DFT results

At the r2SCAN+rVV10 level, polar orthorhombic (Pca21) Hf0.5Zr0.5O2 with Mg on 3.12% of the cation sites and compensating vacancies on 1.56% of the O sites ((111) film at 0% biaxial strain, one quasi-random Zr16Hf15MgO63 cell) shows a Z*(Mg), mean of 2.26 e, a Z*(Hf), mean of 5.21 e, a Z*(Zr), mean of 5.30 e and a Z*(O), mean of -2.62 e.